Task: estimate the r²SCAN result for rhombohedral CsYSe2 [R-3m].
Answer: formation energy per atom -2.0 eV/atom

Q: What does r2SCAN+D3(BJ) give for monoclinic SrThBr6 [C2/m]?
A: The density ρ is 4.378 g/cm^3, the average nearest-neighbour interatomic distance is 2.864 angstrom, the lattice constant a is 7.355 angstrom, the unit cell dimension b is 11.77 angstrom, the c is 7.287 angstrom and the β angle of the conventional unit cell is 106.0 degrees.